Calculated properties

Crystal, System, Functional, Remark, Result
amorphous HfAl2O5, "one Kr atom, at one cell's lowest site, centred 0.64 Å from the nearest atom of the undisturbed glass, closest contact Kr to Al 2.62 Å, at rest", r2SCAN+rVV10, a learned potential made the glass; bonds of the glass change, Bader topological charge of Kr 0.00 e; maximum atomic displacement of the glass 2.81 Å; glass deformation energy E_def 0.67 eV; ΔE_strain remaining in the host after gas removal 0.14 eV
amorphous-phase LaAlO3, "one Kr atom, at one cell's bottleneck, in a ring of 2 Al, 2 La and 4 O atoms, centred 2.11 Å from the nearest atom of the undisturbed glass, closest contact Kr to O 2.54 Å, at the transition state", r2SCAN+rVV10, a learned potential made the glass; bonds of the glass change; a lower path may be missing, Bader topological charge of Kr -0.02 e; maximum atomic displacement of the glass 0.71 Å; glass deformation energy E_def 1.73 eV